low-density a-InGaZnO4 (5.53 g/cm³) with interstitial H, 168-atom supercell, sample 4 by r2SCAN + transition-state theory (remark: a learned potential made the glass; the activation energy is too high, to judge by measurements; corrected for the glass's own relaxation) → log10 of the defect's diffusivity in cm²/s (charge +1, at 100 °C) -18.6, log10 of the defect's diffusivity in cm²/s (charge +1, at 200 °C) -15.0, log10 of the defect's diffusivity in cm²/s (charge +1, at 300 °C) -12.7, log10 of the defect's diffusivity in cm²/s (charge +1, at 400 °C) -11.1
H_i in a-In-Ga-Zn-O (In:Ga:Zn = 5:1:3), 168-atom supercell, sample 4 by HSE06 + transition-state theory with r2SCAN prefactors (remark: a learned potential made the glass; the activation energy is too high, to judge by measurements) → log10 of the defect's diffusivity in cm²/s (charge +1, at 100 °C) -17.0, log10 of the defect's diffusivity in cm²/s (charge +1, at 200 °C) -14.1, log10 of the defect's diffusivity in cm²/s (charge +1, at 300 °C) -12.2, log10 of the defect's diffusivity in cm²/s (charge +1, at 400 °C) -10.9
H_i in a-In-Sn-Zn-O (In:Sn:Zn = 1:1:1), 150-atom supercell, sample 3 by HSE06 (relaxed in HSE06) + transition-state theory with r2SCAN prefactors (remark: a learned potential made the glass; the activation energy is too high, to judge by measurements on In-Ga-Zn oxides) → log10 of the defect's diffusivity in cm²/s (charge +1, at 100 °C) -17.0, log10 of the defect's diffusivity in cm²/s (charge +1, at 200 °C) -14.1, log10 of the defect's diffusivity in cm²/s (charge +1, at 300 °C) -12.1, log10 of the defect's diffusivity in cm²/s (charge +1, at 400 °C) -10.7
H_i in a-In-Si-Zn-O (In:Si:Zn = 3:1:2), 145-atom supercell, sample 6 by HSE06 + transition-state theory with r2SCAN prefactors (remark: a learned potential made the glass; the activation energy is too high, to judge by measurements on In-Ga-Zn oxides) → log10 of the defect's diffusivity in cm²/s (at 100 °C, Fermi level at the conduction band minimum, with trapping at charge -1) -16.1, log10 of the defect's diffusivity in cm²/s (at 200 °C, Fermi level at the conduction band minimum, with trapping at charge -1) -13.1, log10 of the defect's diffusivity in cm²/s (at 300 °C, Fermi level at the conduction band minimum, with trapping at charge -1) -11.2, log10 of the defect's diffusivity in cm²/s (at 400 °C, Fermi level at the conduction band minimum, with trapping at charge -1) -9.8
H_i in a-In-Ga-Zn-O (In:Ga:Zn = 2:2:1), sample-averaged by HSE06 (relaxed in HSE06) + transition-state theory with r2SCAN prefactors (remark: a learned potential made the glass; the activation energy is too high, to judge by measurements) → log10 of the defect's diffusivity in cm²/s (at 100 °C, Fermi level at the conduction band minimum, with trapping at charge -1) -17.5, log10 of the defect's diffusivity in cm²/s (at 200 °C, Fermi level at the conduction band minimum, with trapping at charge -1) -14.1, log10 of the defect's diffusivity in cm²/s (at 300 °C, Fermi level at the conduction band minimum, with trapping at charge -1) -11.9, log10 of the defect's diffusivity in cm²/s (at 400 °C, Fermi level at the conduction band minimum, with trapping at charge -1) -10.4
H_i defect in amorphous In-Sn oxide, cation ratio In:Sn = 5:1, 155-atom supercell, sample 5 by HSE06 (relaxed in HSE06) + transition-state theory with r2SCAN prefactors (remark: a learned potential made the glass; the activation energy is too high, to judge by measurements on In-Ga-Zn oxides) → log10 of the defect's diffusivity in cm²/s (charge +1, at 100 °C) -18.2, log10 of the defect's diffusivity in cm²/s (charge +1, at 200 °C) -14.9, log10 of the defect's diffusivity in cm²/s (charge +1, at 300 °C) -12.7, log10 of the defect's diffusivity in cm²/s (charge +1, at 400 °C) -11.2
an O vacancy in amorphous In-Ga-Zn oxide (In:Ga:Zn = 3:1:2), 168-atom sample no. 3 by HSE06 (relaxed in HSE06) + transition-state theory with r2SCAN prefactors (remark: a learned potential made the glass; not checked against measurements; corrected for the glass's own relaxation) → log10 of the defect's diffusivity in cm²/s (at 300 °C, Fermi level at the conduction band minimum, with trapping at charge 0) -13.9
oxygen vacancy (V_O) in amorphous gallium zinc oxide with Ga:Zn = 2:1, 168-atom supercell, sample 6 by HISS + transition-state theory with r2SCAN prefactors (remark: a learned potential made the glass; not checked against measurements) → log10 of the defect's diffusivity in cm²/s (charge +2, at 100 °C) -19.9, log10 of the defect's diffusivity in cm²/s (charge +2, at 200 °C) -15.9
H_i in a-In-Ga-Sn-O (In:Ga:Sn = 4:1:1), sample-averaged by HSE06 (relaxed in HSE06) + transition-state theory with r2SCAN prefactors (remark: a learned potential made the glass; the activation energy is too high, to judge by measurements on In-Ga-Zn oxides) → log10 of the defect's diffusivity in cm²/s (charge +1, at 100 °C) -19.5, log10 of the defect's diffusivity in cm²/s (charge +1, at 200 °C) -15.7, log10 of the defect's diffusivity in cm²/s (charge +1, at 300 °C) -13.1, log10 of the defect's diffusivity in cm²/s (charge +1, at 400 °C) -11.4
H_i defect in amorphous In-Hf oxide, cation ratio In:Hf = 5:1, 155-atom supercell, sample 3 by HSE06 (relaxed in HSE06) + transition-state theory with r2SCAN prefactors (remark: a learned potential made the glass; the activation energy is too high, to judge by measurements on In-Ga-Zn oxides) → log10 of the defect's diffusivity in cm²/s (charge +1, at 100 °C) -16.8, log10 of the defect's diffusivity in cm²/s (charge +1, at 200 °C) -13.6, log10 of the defect's diffusivity in cm²/s (charge +1, at 300 °C) -11.4, log10 of the defect's diffusivity in cm²/s (charge +1, at 400 °C) -9.9
H_i in a-In-Ga-Zn-O (In:Ga:Zn = 3:2:1), sample-averaged by r2SCAN + transition-state theory (remark: a learned potential made the glass; the activation energy is too high, to judge by measurements) → log10 of the defect's diffusivity in cm²/s (charge +1, at 100 °C) -16.3
H_i in a-In-W-Zn-O (In:W:Zn = 3:1:2), sample-averaged by HSE06 + transition-state theory with r2SCAN prefactors (remark: a learned potential made the glass; the activation energy is too high, to judge by measurements on In-Ga-Zn oxides) → log10 of the defect's diffusivity in cm²/s (at 100 °C, Fermi level at the conduction band minimum, with trapping at charge -1) -21.9, log10 of the defect's diffusivity in cm²/s (at 200 °C, Fermi level at the conduction band minimum, with trapping at charge -1) -17.5, log10 of the defect's diffusivity in cm²/s (at 300 °C, Fermi level at the conduction band minimum, with trapping at charge -1) -14.7, log10 of the defect's diffusivity in cm²/s (at 400 °C, Fermi level at the conduction band minimum, with trapping at charge -1) -12.7
H_i in a-In-Hf-Zn-O (In:Hf:Zn = 3:1:2), sample-averaged by HSE06 + transition-state theory with r2SCAN prefactors (remark: a learned potential made the glass; the activation energy is too high, to judge by measurements on In-Ga-Zn oxides) → log10 of the defect's diffusivity in cm²/s (at 100 °C, Fermi level at the conduction band minimum, with trapping at charge -1) -18.7, log10 of the defect's diffusivity in cm²/s (at 200 °C, Fermi level at the conduction band minimum, with trapping at charge -1) -15.0, log10 of the defect's diffusivity in cm²/s (at 300 °C, Fermi level at the conduction band minimum, with trapping at charge -1) -12.7, log10 of the defect's diffusivity in cm²/s (at 400 °C, Fermi level at the conduction band minimum, with trapping at charge -1) -11.1
interstitial H in amorphous In-Ga-Zn oxide (In:Ga:Zn = 1:4:1), mean over samples by HISS + transition-state theory with r2SCAN prefactors (remark: a learned potential made the glass; the activation energy is too high, to judge by measurements) → log10 of the defect's diffusivity in cm²/s (at 100 °C, Fermi level at the conduction band minimum, with trapping at charge -1) -23.8, log10 of the defect's diffusivity in cm²/s (at 200 °C, Fermi level at the conduction band minimum, with trapping at charge -1) -19.0, log10 of the defect's diffusivity in cm²/s (at 300 °C, Fermi level at the conduction band minimum, with trapping at charge -1) -15.9
H_i in a-In-Ga-Zn-O (In:Ga:Zn = 1:1:4), sample-averaged by HSE06 (relaxed in HSE06) + transition-state theory with r2SCAN prefactors (remark: a learned potential made the glass; the activation energy is too high, to judge by measurements) → log10 of the defect's diffusivity in cm²/s (charge +1, at 100 °C) -16.4, log10 of the defect's diffusivity in cm²/s (charge +1, at 200 °C) -13.2
oxygen vacancy (V_O) in amorphous indium zinc oxide with In:Zn = 1:3, sample-averaged by HSE06 + transition-state theory with r2SCAN prefactors (remark: a learned potential made the glass; not checked against measurements) → log10 of the defect's diffusivity in cm²/s (charge +2, at 100 °C) -19.5, log10 of the defect's diffusivity in cm²/s (charge +2, at 200 °C) -15.6, log10 of the defect's diffusivity in cm²/s (charge +2, at 300 °C) -13.1, log10 of the defect's diffusivity in cm²/s (charge +2, at 400 °C) -11.4
H_i in a-In-Ga-Zn-O (In:Ga:Zn = 4:1:1), sample-averaged by r2SCAN + transition-state theory (remark: a learned potential made the glass; the activation energy is too high, to judge by measurements) → log10 of the defect's diffusivity in cm²/s (at 100 °C, Fermi level at the conduction band minimum, with trapping at charge -1) -17.8, log10 of the defect's diffusivity in cm²/s (at 200 °C, Fermi level at the conduction band minimum, with trapping at charge -1) -14.4, log10 of the defect's diffusivity in cm²/s (at 300 °C, Fermi level at the conduction band minimum, with trapping at charge -1) -12.2, log10 of the defect's diffusivity in cm²/s (at 400 °C, Fermi level at the conduction band minimum, with trapping at charge -1) -10.6